Computed values

r2SCAN + T-matrix predicts that the Zn_C defect in 4H-SiC (4H polytype, neutral defect on the hexagonal C site with 2 unpaired electrons) (remark: not checked against measurements; leaves out scattering by the defect's spin or reorientation) has a lowest resonant phonon-scattering frequency (sharp or broad, from the scattering phase shifts) of 3.9 THz.
PBEsol (partly with r2SCAN force constants) + T-matrix gives the Re_Al defect in wurtzite AlN (+2 charge state with 2 unpaired e⁻) (remark: not checked against measurements; the defect's scattering is probably a little low; a charged defect's resonance can depend on the cell's size; leaves out scattering by the defect's spin or reorientation) a lowest resonant phonon-scattering frequency (sharp or broad, from the scattering phase shifts) of 2.2 THz.
PBEsol (partly with r2SCAN force constants) + T-matrix predicts that the B_O defect in wurtzite BeO (q = -3) (remark: not checked against measurements; the defect's scattering is probably a little low; a charged defect's resonance can depend on the cell's size) has a lowest resonant phonon-scattering frequency (sharp or broad, from the scattering phase shifts) of 7.8 THz.
r2SCAN + T-matrix predicts that Cl on C's site in C in Fd-3m (charge -1, 2 unpaired electrons) (remark: not checked against measurements; leaves out scattering by the defect's spin or reorientation) has a lowest resonant phonon-scattering frequency (sharp or broad, from the scattering phase shifts) of 9.4 THz.
HSE06 (partly with r2SCAN force constants) + T-matrix predicts that the C_In defect in hexagonal InN (charge state +1, C relaxed off-center) (remark: not checked against measurements; the defect's scattering is probably a little low; a charged defect's resonance can depend on the cell's size; from a small supercell, whose images affect the defect strongly; rough, as an atom is too loosely held to be harmonic) has a lowest resonant phonon-scattering frequency (sharp or broad, from the scattering phase shifts) of 0.94 THz.
HSE06 (partly with r2SCAN force constants) + T-matrix gives As on O's site in monoclinic ZrO2 in P21/c (threefold O site, charge +5, As relaxed off the site, like an interstitial beside a vacancy) (remark: not checked against measurements; the defect's scattering is probably a little low; a charged defect's resonance can depend on the cell's size; the host's anharmonic force constants fit less well than usual) a lowest resonant phonon-scattering frequency (sharp or broad, from the scattering phase shifts) of 2.0 THz.
r2SCAN + T-matrix predicts that the Gd_Ga defect in ZnInGaO₄ in No. 160 (ordered host, defect in charge state 0) (remark: not checked against measurements; the real, disordered material conducts heat much less well) has a lowest resonant phonon-scattering frequency (sharp or broad, from the scattering phase shifts) of 2.3 THz.
HSE06 (partly with r2SCAN force constants) + T-matrix gives the Fᵢ defect in zinc-blende InP (q = -1) (remark: not checked against measurements; the defect's scattering is probably a little low; a charged defect's resonance can depend on the cell's size) a lowest resonant phonon-scattering frequency (sharp or broad, from the scattering phase shifts) of 3.2 THz.
HSE06 (partly with r2SCAN force constants) + T-matrix predicts that the C_B defect in BN in No. 216 (charge state -1, C relaxed off-center) (remark: not checked against measurements; the defect's scattering is probably a little low; a charged defect's resonance can depend on the cell's size) has a lowest resonant phonon-scattering frequency (sharp or broad, from the scattering phase shifts) of 12 THz.
HSE06 (partly with r2SCAN force constants) + T-matrix gives La on B's site in zinc-blende BP in F-43m (neutral, La relaxed off the site) (remark: not checked against measurements; from a small supercell, whose images affect the defect strongly; rough, as an atom is too loosely held to be harmonic; the force constants are rough) a lowest resonant phonon-scattering frequency (sharp or broad, from the scattering phase shifts) of 1.2 THz.
PBEsol (partly with r2SCAN force constants) + T-matrix gives the Fe_In defect in zinc-blende InAs in No. 216 (neutral defect with 5 unpaired electrons) (remark: not checked against measurements; leaves out scattering by the defect's spin or reorientation; the host's gap nearly or wholly closes in this functional) a lowest resonant phonon-scattering frequency (sharp or broad, from the scattering phase shifts) of 1.8 THz.
HSE06 (partly with r2SCAN force constants) + T-matrix predicts that the Pd_Al defect in sapphire (Al₂O₃) (q = +1) (remark: not checked against measurements; the defect's scattering is probably a little low; a charged defect's resonance can depend on the cell's size) has a lowest resonant phonon-scattering frequency (sharp or broad, from the scattering phase shifts) of 8.9 THz.
PBEsol (partly with r2SCAN force constants) + T-matrix gives vanadium at the Mg position in MgO in No. 225 (neutral defect with 3 unpaired electrons) (remark: not checked against measurements; leaves out scattering by the defect's spin or reorientation) a lowest resonant phonon-scattering frequency (sharp or broad, from the scattering phase shifts) of 13 THz.
PBEsol (partly with r2SCAN force constants) + T-matrix predicts that a vacancy on the P sublattice of zinc-blende AlP (q = +1) (remark: not checked against measurements; the defect's scattering is probably a little low; a charged defect's resonance can depend on the cell's size; a lower structure may have been missed; this charge state may not be the stable one; rough, as an atom is too loosely held to be harmonic) has a lowest resonant phonon-scattering frequency (sharp or broad, from the scattering phase shifts) of 1.8 THz.
PBEsol (partly with r2SCAN force constants) + T-matrix gives Sb on B's site in cubic BAs in F-43m (charge +2) (remark: not checked against measurements; from a small supercell, whose images affect the defect strongly) a lowest resonant phonon-scattering frequency (sharp or broad, from the scattering phase shifts) of 2.9 THz.
PBEsol (partly with r2SCAN force constants) + T-matrix gives interstitial N in zinc-blende GeSi in F-43m (ordered model, charge -1) (remark: not checked against measurements; from a small supercell, whose images affect the defect strongly; the real, disordered material conducts heat much less well) a lowest resonant phonon-scattering frequency (sharp or broad, from the scattering phase shifts) of 1.9 THz.
HSE06 (partly with r2SCAN force constants) + T-matrix predicts that interstitial Fe in zinc-blende ZnSe in F-43m (charge +1, 3 unpaired electrons) (remark: not checked against measurements; the defect's scattering is probably a little low; a charged defect's resonance can depend on the cell's size; leaves out scattering by the defect's spin or reorientation) has a lowest resonant phonon-scattering frequency (sharp or broad, from the scattering phase shifts) of 3.0 THz.
PBEsol (partly with r2SCAN force constants) + T-matrix gives the P_In defect in c-In₂O₃ (In site with C2 symmetry, charge state +2) (remark: not checked against measurements; the defect's scattering is probably a little low; a charged defect's resonance can depend on the cell's size) a lowest resonant phonon-scattering frequency (sharp or broad, from the scattering phase shifts) of 2.1 THz.
HSE06 (partly with r2SCAN force constants) + T-matrix gives the Ba_Ga defect in wurtzite GaN (q = -1) (remark: not checked against measurements; the defect's scattering is probably a little low; a charged defect's resonance can depend on the cell's size; from a small supercell, whose images affect the defect strongly) a lowest resonant phonon-scattering frequency (sharp or broad, from the scattering phase shifts) of 2.3 THz.
r2SCAN + T-matrix gives the F_As defect in ZB GaAs (charge state +2, F relaxed off-center) (remark: not checked against measurements; the defect's scattering is probably a little low; a charged defect's resonance can depend on the cell's size) a lowest resonant phonon-scattering frequency (sharp or broad, from the scattering phase shifts) of 3.8 THz.
HSE06 (partly with r2SCAN force constants) + T-matrix predicts that the In_Zn defect in wurtzite ZnO in No. 186 (q = +1) (remark: not checked against measurements; the defect's scattering is probably a little low; a charged defect's resonance can depend on the cell's size) has a lowest resonant phonon-scattering frequency (sharp or broad, from the scattering phase shifts) of 2.5 THz.
HSE06 (partly with r2SCAN force constants) + T-matrix predicts that the Y_Si defect in beta-Si₃N₄ (q = -1) (remark: not checked against measurements; the defect's scattering is probably a little low; a charged defect's resonance can depend on the cell's size; this method makes the pure crystal's conductivity far too high) has a lowest resonant phonon-scattering frequency (sharp or broad, from the scattering phase shifts) of 2.9 THz.
r2SCAN + T-matrix gives the Niᵢ defect in rutile SnO₂ in No. 136 (+2 charge state with 2 unpaired e⁻) (remark: not checked against measurements; the defect's scattering is probably a little low; a charged defect's resonance can depend on the cell's size; leaves out scattering by the defect's spin or reorientation) a lowest resonant phonon-scattering frequency (sharp or broad, from the scattering phase shifts) of 3.1 THz.